## LaZrGe (I4/mmm), neutral La vacancy, 30-atom cell
HSE06 results
density of states within about 0.4 eV of the Fermi level: 0.920 states/eV per atom

## Cu₃RhZr₄ (R3̄m, rhombohedral), Au_Rh center, 1/4 substitution
HSE06 results
density of states within about 0.4 eV of the Fermi level: 0.700 states/eV per atom

## Ga₂Ru₃Mg₃B (P31m, trigonal), Hg_Ga center, 1/6 substitution
PBEsol results
density of states within about 0.4 eV of the Fermi level: 0.601 states/eV per atom

## Al₄Pt₇Ni (Pm, monoclinic)
TM results
density of states within about 0.4 eV of the Fermi level: 0.429 states/eV per atom

## V2Pd3Au3 (Fmmm)
HSE06 results
density of states within about 0.4 eV of the Fermi level: 0.208 states/eV per atom
spin polarisation near the Fermi level: 50.39 %
largest spin moment on one atom: 2.490 μB

## AlTa₄C₃ MAX phase
SCAN results
density of states within about 0.4 eV of the Fermi level: 0.309 states/eV per atom

## Co₂IrTi₃ (P4/mmm, tetragonal), Pd_Co center, 1/8 substitution
r2SCAN results
density of states within about 0.4 eV of the Fermi level: 0.795 states/eV per atom
spin polarisation near the Fermi level: 36.20 %
net spin moment of the cell: 9.443 μB
largest spin moment on one atom: 1.596 μB

## Ta₂ZrC₃ (I4/mmm, tetragonal), Vac_C× center (next to 2 Ta and 4 Zr), 30-atom supercell
PBEsol results
density of states within about 0.4 eV of the Fermi level: 0.300 states/eV per atom

## Al₁₂Mo₂NbTi (I4/mmm, tetragonal)
LDA results
density of states within about 0.4 eV of the Fermi level: 0.389 states/eV per atom

## PtRh₇ (Fm3̄m, cubic)
optB88-vdW results
density of states within about 0.4 eV of the Fermi level: 1.438 states/eV per atom

## Au₃Sr₇ (P6₃mc, hexagonal), Vac_Sr× center (site 3 of 3), 40-atom supercell
PBEsol results
density of states within about 0.4 eV of the Fermi level: 0.772 states/eV per atom

## ordered SnCd₃Te₀.₅S₀.₅Se₃ (Amm2, orthorhombic)
BEEF-vdW results
density of states within about 0.4 eV of the Fermi level: 0.172 states/eV per atom
energy of mixing from SnCd3SSe3 and SnCd3TeSe3 in the I4mm structure: 0.571 meV/atom

## Mo₅W₂Nb₅ (C2/m, monoclinic), substitutional vanadium on the Nb site (next to 6 Mo, 6 Nb and 2 W), 1/15 substitution
r²SCAN+SOC results
density of states within about 0.4 eV of the Fermi level: 0.597 states/eV per atom

## palladium silicide (P31m, trigonal), As_Si center (site 2 of 2), 1/9 substitution
r2SCAN results
density of states within about 0.4 eV of the Fermi level: 0.192 states/eV per atom

## In₂RuY₆ (P31m, trigonal), Cd_In center, 1/6 substitution
r²SCAN+SOC results
density of states within about 0.4 eV of the Fermi level: 1.130 states/eV per atom

## Zn₂MoTi₃ (Cmmm, orthorhombic)
optB88-vdW results
density of states within about 0.4 eV of the Fermi level: 0.892 states/eV per atom

## Mn12Ge5 (R32), neutral Ge vacancy (11-fold site), 34-atom cell
r2SCAN results
density of states within about 0.4 eV of the Fermi level: 0.652 states/eV per atom
spin polarisation near the Fermi level: -46.85 %
net spin moment of the cell: 85.56 μB
largest spin moment on one atom: 3.908 μB

## Mo₄V₃ (R3̄, rhombohedral), W_Mo center (next to 2 Mo and 6 V), 1/16 substitution
r2SCAN results
density of states within about 0.4 eV of the Fermi level: 0.722 states/eV per atom

## WC-type ruthenium monoboride, Bi_Ru center, 1/18 substitution
LDA results
density of states within about 0.4 eV of the Fermi level: 0.349 states/eV per atom

## Al₈PdTi₂ (P4/mmm, tetragonal), Mg_Ti center, 1/8 substitution
PBEsol results
density of states within about 0.4 eV of the Fermi level: 0.472 states/eV per atom

## Pt (Fm-3m), Ir substituting for Pt, 1 in 27
HISS results
density of states within about 0.4 eV of the Fermi level: 1.138 states/eV per atom

## VMnNiGa (F-43m)
LDA results
density of states within about 0.4 eV of the Fermi level: 1.010 states/eV per atom

## Ni₂WTiSi₂ (P2₁/m, monoclinic)
GAM results
density of states within about 0.4 eV of the Fermi level: 0.614 states/eV per atom

## GaNi₄Zr (F4̄3m, cubic), Pb_Ga center, 1/4 substitution
r2SCAN results
density of states within about 0.4 eV of the Fermi level: 0.813 states/eV per atom

## AgCo (P3̄m1, trigonal), Au_Ag center, 1/18 substitution
N12 results
density of states within about 0.4 eV of the Fermi level: 0.784 states/eV per atom
spin polarisation near the Fermi level: -61.19 %
net spin moment of the cell: 29.25 μB
largest spin moment on one atom: 1.669 μB

## La4CoBiSb (Amm2)
r2SCAN results
density of states within about 0.4 eV of the Fermi level: 0.633 states/eV per atom
shear modulus (Hill average): 14.64 GPa
Young's modulus (Hill average): 39.78 GPa
highest zone-centre vibration of the computed cell: 139.0 cm⁻¹
energy of mixing from La4CoBi2 and La4CoSb2 in the Cmmm structure: 0.658 meV/atom
Poisson's ratio (Hill average): 0.358

## L12 InNi₃
r2SCAN results
density of states within about 0.4 eV of the Fermi level: 0.745 states/eV per atom
spin polarisation near the Fermi level: -52.81 %
largest spin moment on one atom: 0.345 μB

## PtNi5Ga2 (I4/mmm), neutral Ni vacancy (next to 4 Ga, 6 Ni and 2 Pt), 32-atom cell
PBEsol results
density of states within about 0.4 eV of the Fermi level: 1.019 states/eV per atom
spin polarisation near the Fermi level: -24.11 %
net spin moment of the cell: 5.056 μB
largest spin moment on one atom: 0.364 μB

## AlRhIrMg (F4̄3m, cubic), Al_Ir× center, 32-atom supercell
AM05 results
density of states within about 0.4 eV of the Fermi level: 0.234 states/eV per atom

## Rh₄YLa₂Sb₃ (P4̄m2, tetragonal)
SG4 results
density of states within about 0.4 eV of the Fermi level: 0.739 states/eV per atom

## Pd₃As (P1, triclinic), Vac_As× center, 32-atom supercell
PBEsol results
density of states within about 0.4 eV of the Fermi level: 0.536 states/eV per atom

## TaNbWMo (Cmm2), neutral Nb-on-Mo antisite, 36-atom cell
OFR2 results
remark: doubtful
density of states within about 0.4 eV of the Fermi level: 0.749 states/eV per atom